HSE06 predicts that a N-for-O substitution in monoclinic HfO2 (on the O site with 3 Hf neighbours at a mean 2.08 Å, net spin 1 μB at charge +2 and 0 μB at charge +1, in a metastable form at charge +2) (remark: one charge is never the lowest (negative U); such energies were too low in their lab check) has an Eem for electron capture at q = +2 (vertical, if radiative) of 2.77 eV and a vertical excitation energy from the defect level to the CBM, initial charge state +1 of 5.46 eV.
HSE06 gives a Rh-for-Ga substitution in GaN (net spin 0 μB at charge +2 and 1 μB at charge +1) (remark: such energies were too low in their lab check) an Eem for electron capture at q = +2 (vertical, if radiative) of 1.70 eV, a vertical excitation energy from the defect level to the CBM, initial charge state +1 of 2.93 eV, a vertical emission energy for radiative capture of a hole by the defect in charge state +1 of 0.28 eV and a vertical absorption energy for exciting a valence band electron to the defect at charge +2 of 1.51 eV.